DFT results

Sn4MgCd3O8, sheet by PBEsol (remark: doubtful: the cell and its end members may not have kept one structure) => alloy formation energy referenced to the corresponding SnCdO2 and SnMgO2 sheets 2.486 meV atom⁻¹